First-principles data

ordered Si0.5Sn0.5 (space group P4_122, no. 91), +1.8% shear strain between [100] and [001]; r²SCAN (remark: doubtful: the gap is so narrow that the bands may be crossed or inverted); computed energy band gap: 0.13 eV
CsCrSe2 (space group R-3m, no. 166); r²SCAN; computed energy band gap: 1.31 eV
Cd2Pb3SnS6 (space group P3m1, no. 156), on the lattice of Mg2Pb3SnS6; PBEsol (remark: doubtful: the gap is so narrow that the bands may be crossed or inverted); computed energy band gap: 0.09 eV
Ba2SbBr (space group R-3m, no. 166), on the lattice of Ba2BiBr; LDA; computed energy band gap: 1.03 eV
HgSb2SeSCl2 (space group Cm, no. 8), -2% biaxial strain in the (100) plane; HSE06 (remark: doubtful: two programs disagree under PBEsol); computed energy band gap: 1.61 eV
Na2PdBr6 (space group R-3, no. 148); HSE12; computed energy band gap: 1.88 eV
H-type La2Si2O7 (space group P-1), +1.6% uniaxial strain along [010], other dimensions held; HSE06; computed energy band gap: 6.79 eV
InBiS2 (space group C2/m, no. 12), at 6 GPa; HSE06; computed energy band gap: 0.00 eV
Al2PAs (space group I-42d); DD-RSH-CAM; computed energy band gap: 2.24 eV
Sn4Si3 (space group R3m); HSEsol; computed energy band gap: 0.00 eV
antimony pentachloride (space group P6_3/mmc, no. 194); DD-RSH-CAM; computed energy band gap: 5.22 eV
K3TeF (space group Pm-3m, no. 221); WC; computed energy band gap: 2.41 eV